DFT results

ordered Sn₀.₅Si₀.₅O₂ (R3̄m, No. 166) by PBE -> lowest optical phonon at the zone centre (negative if imaginary) -240.5 cm⁻¹
MgTaNbO₆ (P4̄2₁m, No. 113) by PBEsol -> lowest optical phonon at the zone centre (negative if imaginary) -51.71 cm⁻¹
ordered In₀.₂₅Ga₀.₇₅S (P3m1, No. 156) by rVV10 -> lowest optical phonon at the zone centre (negative if imaginary) 23.18 cm⁻¹
ordered Mg₀.₂₅Cd₀.₇₅S₀.₅Se₀.₅ (P3m1, No. 156) by r²SCAN -> lowest optical phonon at the zone centre (negative if imaginary) 28.96 cm⁻¹
TiGeO₄ (F4̄3m, No. 216), at 3 GPa by r²SCAN -> lowest optical phonon at the zone centre (negative if imaginary) -108.0 cm⁻¹
ScZnInO4 (R3m), +3% biaxial strain in the (0001) plane by PBEsol -> lowest optical phonon at the zone centre (negative if imaginary) 82.26 cm⁻¹, mean electronic relative permittivity 4.791, long-wavelength refractive index (mean over directions) 2.189
AgCu3In2 (Amm2) by MACE-MPA-0 (machine-learned potential) -> lowest optical phonon at the zone centre (negative if imaginary) -36.62 cm⁻¹
antifluorite Mg₂Ge (Fm3̄m, No. 225) by r²SCAN -> lowest optical phonon at the zone centre (negative if imaginary) 221.9 cm⁻¹